First-principles data

| formula | symmetry | case | functional | remark | result |
|---|---|---|---|---|---|
| MgO | Fm-3m | F on O's site next to Na on Mg's site, in its lowest form at each charge | HSE06 | not checked against measurements | change in defect formation energy at -1.5% volumetric strain under hydrostatic deformation, charge state 0 88 meV; change in defect formation energy at +1.5% volumetric strain under hydrostatic deformation, charge state 0 -89 meV; strain-induced change in formation energy of the defect in charge state 0, most favourable orientation, (001) biaxial strain of -2% 136 meV; strain-induced change in formation energy of the defect in charge state 0, most favourable orientation, (001) biaxial strain of +2% -208 meV; formation enthalpy change of the defect in charge state 0 with uniaxial loading along [110] to -1% strain, preferred orientation 31 meV; formation enthalpy change of the defect in charge state 0 with uniaxial loading along [110] to +1% strain, preferred orientation -52 meV |
| oxygen vacancy in amorphous indium–zinc oxide (In:Zn atomic ratio 5:1) | - | EF = E_CBM, μ = ½E(O2) | r²SCAN | a learned potential made the glass; not checked against measurements | σ(E_f) at the most stable site across samples, q = +2 0.20 eV; σ(E_f) at the most stable site across samples, q = 0 0.27 eV |
| fcc Cu(111) / 3 atomic planes of N-terminated rock-salt TiN(111) / hcp Ru(0001) junction | - | written from the bottom layer up, lattice-matched with 13:9:12 surface cells, strains up to 2.5%, close-packed rows misoriented by 14° at the lower interface and 30° at the upper | r²SCAN | this method missed its lab check; an idealized interface | work of adhesion (W_adh) of the TiN interlayer to the lower Cu 2.26 J/m²; adhesion energy per unit area at the upper Ru/TiN interface 5.15 J/m² |
| fluorinated monoclinic HfO2(001), with 7.6 bridging F per nm², after replacing 1.9 O per nm² by 2 F each | - | surface area of 1.05 nm² per cell | r2SCAN+rVV10 | the starting surface has a lower form | valence band maximum of the slab relative to vacuum -8.77 eV; lowest unoccupied state of the slab, referenced to the vacuum level -4.03 eV |
| wz-AlN:Ca,Si with 4.17% Ca and 4.17% Si as percentages of all cation sites | - | zero stress, one Al44Ca2Si2N48 special quasirandom structure (SQS) | r2SCAN+rVV10 | - | average AIM (Bader) charge of Al 2.50 e; average AIM (Bader) charge of Ca 1.42 e; average AIM (Bader) charge of Si 3.15 e; average AIM (Bader) charge of N -2.48 e |
| clean α-MoO3(010) surface | - | ligand transfer O* + TiF4 → O-TiF3* + F*, which hands F to a top Mo atom (originally bonded to 6 O), surface area of 1.29 nm² per cell | r2SCAN+rVV10 | the slab may be too thin | difference in zero-point energy between the transition state and the adsorbed state (TS minus adsorbed) 0.01 eV; ZPE(TS) − ZPE(separated reactants) 0.03 eV; zero-point correction to the adsorption energy before reaction 0.03 eV; zero-point energy correction to the reaction energy, from separated reactants to product 0.03 eV |
| aqueous-phase transformation of the distorted octahedral complex [MoO2F2(H2O)2] into the trigonal bipyramidal complex [MoO2F2(H2O)] (both singlets) | - | water gained or lost referenced to the liquid | ωB97M-V/SMD//B3LYP-D4 with no outer waters | not checked against measurements | ΔG°(25 °C) 14.9 kJ/mol |
| GaN | - | phosphorus in an interstitial position (P_i), in the lowest-energy configuration along its migration path | PBEsol | not checked against measurements | lowest principal elastic dipole moment at charge +3 and EF = Ev (positive sign: defect expands the lattice) 21.7 eV; middle eigenvalue of the elastic dipole tensor, charge state +3, EF at the valence band maximum (positive for lattice expansion) 21.7 eV; P1 in the +3 charge state for EF = Ev (elastic dipole principal values ordered P1 ≥ P2 ≥ P3, positive for dilatation of the crystal) 26.6 eV |
| Si | - | substitutional manganese (Mn_Si), charge +1, spin 1, about Td symmetry, nucleus: Si with 3 Si at 2.35 Å and 1 Mn at 2.49 Å, 2.49 Å from the atom with the most spin, mean of 4 alike | DD-PBE0 on HSE06 geometries | may be spin-contaminated; the isotropic part lacks core polarization | isotropic HFCC of ²⁹Si 44.9 MHz; anisotropic ²⁹Si hyperfine constant b (A∥ = a + 2b) 11.5 MHz |
| isolated slab with 6 metal-atom layers built from bulk P42/nmc Hf0.5Zr0.5O2 in the (101) orientation | - | indexed on a 3.6 × 3.6 × 5.2 Å cell, Hf and Zr in alternate planes, bare, doped with 2 N for O and 1 O vacancy per 45 Å² cell, dopants in the outermost cation layer | one-shot HSE06 on r2SCAN+rVV10 orbitals and geometries | not checked against measurements; the doped film is only metastable; the k-mesh can miss a band edge | IP (surface near the dopants) 6.84 eV; ionization potential on the side away from the dopants 6.64 eV; electron affinity of the surface near the dopants 2.46 eV; electron affinity of the far surface 2.26 eV; calculated band gap (counting any surface states) 4.39 eV |
| gas-phase dissociative ionization e⁻ + Ti(NMe2)(OH)3 → Ti(OH)3⁺ + NMe2 + 2 e⁻ | - | - | PBE0-D3(BJ)//ωB97X-D3(BJ) | not checked against measurements | thermodynamic threshold (T = 0 K) 10.26 eV |
| amorphous indium gallium zinc oxide with an atomic ratio of In:Ga:Zn = 1:1:4 | - | Zn atom (bonded to 3 O and 1 H; to 4 O without the defect; 1.75 Å from the defect) at interstitial H (charge -1; as H on metal; nearest metals Zn at 1.7 Å, Zn at 1.8 Å, Zn at 2.2 Å, Zn at 2.7 Å and Zn at 2.9 Å) | HSE06 on r2SCAN geometries | such values missed their lab check; a learned potential made the glass; usually not the lowest form at this charge | nuclear quadrupole coupling constant C_Q of ⁶⁷Zn 12.2 MHz |
| layered hexagonal Al0.67Sc0.33N doped with 8.33 cat% La, held flat | - | epitaxially strained to the (0001) plane of the wurtzite phase at +1% biaxial strain, single Al28Sc16La4N48 SQS | r2SCAN+rVV10 | - | Al effective coordination number 3.6; mean bond length at Al sites 1.885 angstrom; Sc effective coordination number 4.2; mean bond length at Sc sites 2.066 angstrom; La effective coordination number 4.4; mean bond length at La sites 2.296 angstrom |
| ionizing collision of an electron with a free MoOBr3 molecule producing MoOBr2 + Br⁺ + 2e | - | - | B2GP-PLYP-D3(BJ)//ωB97X-D3(BJ) | not checked against measurements | thermodynamic threshold (T = 0 K) 14.64 eV |
| CH4 on clean W(110) | - | undissociated, 0.88 molecules/nm² | rev-vdW-DF2 | the same calculation in r2SCAN+rVV10 missed its lab check | E_ads (negative for stable adsorption) -0.12 eV |
| gas-phase reaction WOF4(AsH3) → WOF4 + AsH3 | - | - | a collision-limit estimate on r2SCAN-D4//PBE0-D3(BJ) | not checked against measurements; at the collision or kT/h limit | log10 of an upper bound on the high-pressure rate constant in s⁻¹ at 300 °C 13.1; log10 of an upper bound on the high-pressure rate constant in s⁻¹ at 400 °C 13.1 |
| gas-phase ion-pair formation e⁻ + SiMe(NCO) → Si(NCO)⁺ + CH3⁻ + e⁻ | - | - | CCSD(T)//ωB97X-D3(BJ) | not checked against measurements | thermodynamic threshold (T = 0 K) 9.97 eV |
| free-standing 2H-MoS2 monolayer with Ir at the Mo site | - | - | rev-vdW-DF2 | such values missed their lab check | trap level Et − Ev (2+/1+) -0.41 eV; trap depth Ec − Et (2+/1+) 2.14 eV; charge-state transition energy E(+2/+1) on the absolute vacuum scale -6.57 eV; trap level Et − Ev (1+/0) 0.76 eV; donor ionization energy (1+/0) 0.97 eV; charge-state transition energy E(+1/0) on the absolute vacuum scale -5.40 eV |
| H-terminated Si0.75Ge0.25(001)-(2×1) apart from the reaction site, pseudomorphically strained to Si (−1.0%) | - | reaction Cl* + H* → HCl(g) (recombinative desorption) at the two atoms of one dimer (Ge-Cl and Ge-H), A = 2.36 nm² per surface cell | ωB97M-V//r2SCAN+rVV10 with a CCSD(T) cluster correction | not checked against measurements; one random arrangement of the alloy | reaction energy including product desorption 2.15 eV; reaction energy with products still adsorbed 1.90 eV; energy of desorption of the gaseous product 0.25 eV |
| W-doped Mo(111) (one substitutional W in the topmost layer) | - | - | rev-vdW-DF2 | - | perpendicular height of tungsten measured from the outermost atoms of the clean surface -0.02 angstrom; W displacement from the ideal lattice site 0.02 angstrom; minimum W–Mo interatomic distance 2.46 angstrom; Bader charge of the tungsten atom -0.20 e; max. host atom displacement 0.02 angstrom |
| substitutional H on an O site (H_O) in low-density amorphous InGaZnO4 (5.24 g/cm³) | - | defect charge +1, H bridging In and Zn at 1.80 and 2.17 Å respectively, H to nearest O 2.65 Å | r²SCAN | a learned potential made the glass; this method's wavenumbers just missed their lab check | frequency of the highest harmonic H mode 1466 1/cm; q_Bader(H) -0.42 e |
| interstitial Na in amorphous Al3O3N | - | charge state +1, averaged over cells | r2SCAN+rVV10 on r2SCAN geometries | not checked against measurements; a learned potential made the glass; a lower path may be missing | barrier for 10 Å migration out of its deepest site 2.90 eV |
| a-SiO2 with a surface OH coverage of 4.1 per nm² | - | reaction O-H* + HfCp(NMe2)3 → O-Hf(C5H5)(NMe2)2* + HNMe2 (HfCp(NMe2)3 = (cyclopentadienyl)tris(dimethylamido)hafnium) at a full inhibitor layer of 1,2,4-triazole (bound by triazole + OH* → C2H2N3* + H2O; 3.4 per nm²), less one molecule per cell,, A = 1.45 nm², P = 10 Pa | transition-state theory on rev-vdW-DF2//r2SCAN+rVV10 | not checked against measurements; from a constrained structure, not a true saddle; one patch of a glass that a learned potential made; the slab has a lower form; with estimated vibrations | common logarithm of the net per-site reaction rate in s⁻¹ at 150 °C, competition from other reactions ignored -3.4; common logarithm of the net per-site reaction rate in s⁻¹ at 250 °C, competition from other reactions ignored -3.7; common logarithm of the net per-site reaction rate in s⁻¹ at 350 °C, competition from other reactions ignored -3.9 |
| next NH adsorbed on the (0001) face of ruthenium with an existing adlayer of 9.8 NH/nm² | - | in-plane cell area 1.02 nm² | RPBE//rev-vdW-DF2 | the same calculation in rev-vdW-DF2 missed its lab check on clean surfaces | formation energy with NH3(g) and H2(g) as reference states 1.01 eV; ΔΔE_ads vs. clean surface (positive = weaker binding) 1.27 eV |
| AlCl3/β-Mo2N(001) (clean surface) | - | undissociated, 0.69 molecules/nm² | vdW-DF2 | the surface is metastable, as it has a lower form | closest bonding distance of adsorbate Al to surface Mo 2.74 angstrom |
| Si(001) 2×1 surface with the first layer replaced by Ge, without co-adsorbates | - | reaction SiH2Cl* → SiHCl* + H* (decomposition of an adsorbed fragment; the group's H moves to a surface Ge atom that is three or more bonds from its site, and its Si atom bonds to a surface Ge atom that is three or more bonds from its site) at the two atoms of one dimer (Ge-SiH2Cl and Ge-Cl), A = 2.36 nm² per surface cell | RPBE//r2SCAN+rVV10 | r2SCAN+rVV10 missed its lab check on barriers; a lower path may exist; a state with two lone dangling bonds may have a lower, spin-polarized form; other bonds change too | barrier for the reverse reaction 0.81 eV |
| Al2Ti | Cmmm | randomly placed Al atoms on Ti sites, 6.2 per 100 lattice sites, or 19% of the Ti sites, atoms at rest, averaged over directions | PBEsol + Kubo-Greenwood | not checked against measurements | residual (zero-temperature) resistivity 106 uOhm cm; residual resistivity per unit defect concentration 17 μΩ cm per % of sites |
| oxidative addition reaction IrCl(CO)2 + HCl → IrHCl2(CO)2 in the gas phase | - | - | CCSD(T)//ωB97X-D3(BJ) | the same calculation in ωB97M-V missed its lab check on activation energies; its basis overbinds saddles with such heavy atoms, so the barrier is probably too low | enthalpic barrier at 298 K from infinitely separated reactants along the singlet reaction path -22.7 kJ/mol |
| otherwise clean Si(001)-2×1, with one P atom in the nearest like top site that isn't bonded to the site | - | reaction SiH2* → SiH* + H* (decomposition of an adsorbed fragment; the group's H moves to a surface Si atom that is bonded to its site) bridging neighbouring atoms of two dimers in one row (Si and Si), 2.36 nm² cell | rev-vdW-DF2//r2SCAN+rVV10 | not checked against measurements; a structure isn't fully relaxed | reaction energy (ΔE_rxn) 0.13 eV |
| reaction IrCl3* + H* → IrCl2* + HCl* on the Ir(111) surface | - | - | harmonic transition-state theory on optB88-vdW//rev-vdW-DF2 | the same calculation in rev-vdW-DF2 missed its lab check on barriers; a bond is so stretched that an adsorbate may be little more than its pieces; only an estimate, as no saddle converged | 300 °C reverse rate constant per site at unit coverages, log10(k/s⁻¹) 10.5 |
| monoclinic ZrO2 | P21/c | interstitial H next to interstitial H, charge +1, spin 1/2, about C1 symmetry, nucleus: Zr with 7 O at 2.13 to 2.25 Å and 1 H at 2.39 Å, with the most spin | PBEsol on HSE06 geometries | hardly checked against measurements for such a metal; this charge is never the stable one; much of the isotropic part may be the PAW potential's error; the isotropic part is numerically unsure by about 3 MHz; the orbital term is left out, and may be large; the isotropic part lacks core polarization | ⁹¹Zr Fermi contact term A_iso 34.6 MHz |
| uncovered (111) face of rhodium | - | C atom (in C4H9S; bonded to 2 H and 2 C; one of 2 alike) of reacted BuSH (split into C4H9S (on Rh) and H (on Rh)), adsorbed at an areal density of 1.01/nm² | r2SCAN+rVV10 | other products may be lower | shortest C–H bond length 1.10 angstrom; longest C–H bond length 1.11 angstrom; bond length d(C-C) 1.52 angstrom; z coordinate relative to the highest non-hydrogen atom of the slab without adsorbate 3.3 angstrom |